Calculated properties

sigma-5 (210)[001] symmetric tilt grain boundary in fcc Cu with B impurity, solute coverage of one atom per 0.86 nm²
functional: PBEsol
remark: only its sign in r2SCAN was checked against measurements
Δ(2γ_int) per solute atom in the Rice-Wang model, solute at its most stable site on either fracture surface (negative = embrittling): 0.59 eV

gas-phase reaction Zr(MeCp)2Me(OMe) + NH3 → Zr(MeCp)2Me(NH2) + MeOH
functional: CCSD(T)//ωB97M-V
remark: not checked against measurements; the saddle lies below the separated products; the barrier from the reactants' complex may be much higher
enthalpy of activation at 298 K (one step, relative to separated reactants): 60.5 kJ/mol

amorphous Ga-Zn oxide (Ga:Zn = 1:5), O atom (bonded to 1 Ga and 3 Zn at 1.88 to 2.28 Å), defect-free, quenched sample 1
functional: r2SCAN with semicore states
remark: such values missed their lab check; a learned potential made the glass
¹⁷O quadrupolar coupling constant C_Q: 3.38 MHz

amorphous mixed oxide of indium, gallium and zinc in the atomic proportions 1:3:2, Ga atom (bonded to 5 O at 1.86 to 2.23 Å), sample 5, generated by quenching, no defect introduced
functional: LAK on r2SCAN geometries
remark: such values missed their lab check; a learned potential made the glass
⁷¹Ga quadrupole coupling C_Q (eQV_zz/h): -14.6 MHz